Task: estimate the PET-OMAD-S (machine-learned potential) result for Y2PtAs2 (#186).
Answer: elastic constant C44 51.62 GPa, VRH Poisson's ratio 0.295, polycrystalline longitudinal sound velocity 4.366 km s⁻¹, shear sound speed (polycrystalline) 2.355 km s⁻¹ and Debye temperature derived from elastic moduli 281.5 K

Task: estimate the r2SCAN+rVV10 result for the (010) surface of VW2GeSi5 (Fmm2) (20.4 Å film).
Answer: electronic DOS in a window of about ±0.2 eV centered on the Fermi energy 0.413 states/eV per atom

Q: What does vdW-DF-C09 give for SiO2 (Cmc21)?
A: The theoretical largest eigenvalue gap in the neighborhood of the Fermi level is 6.809 eV and the theoretical HOMO-LUMO energy gap ΔE_HL is 6.809 eV.
In the lab, SiO2 (phase not stated) shows a band gap of 9.0 eV (indirect).

Q: What does WC give for a (11-20)-oriented LaScPt2Ge2 surface (#164) (8.7 Å thick layer) (remark: doubtful: it includes the strain energy of another functional's geometry)?
A: The surface energy γ is 1.66 J/m^2.

Task: estimate the r2SCAN result for a (100)-oriented CeTiGe surface (#129) (4.0 Å thick layer) (remark: doubtful: the cell isn't fully relaxed).
Answer: electronic DOS in a window of about ±0.2 eV centered on the Fermi energy 0.857 states/eV per atom, spin polarization around the Fermi energy -7.97 % and largest on-site spin moment 1.115 Bohr magnetons

Task: estimate the r2SCAN result for a (11-20)-oriented InSbSnS surface (#160) (4.8 Å thick layer).
Answer: surface energy γ 0.29 J/m^2

Task: estimate the PBEsol result for LaNbPO (#129).
Answer: ΔH_f -2.04 eV atom⁻¹

Task: estimate the r2SCAN+rVV10 result for Ni2GeO4 (Fd-3m).
Answer: largest on-site spin moment 1.675 Bohr magnetons
Experiment gives it an ordered moment of 2.2 μB (spinel, for Ni, neutron diffraction).